Calculated properties

According to HSE06, the (100) surface of TlCu3Se2 (C2/m) (13.8 Å film) has a calculated band gap of 0.95 eV.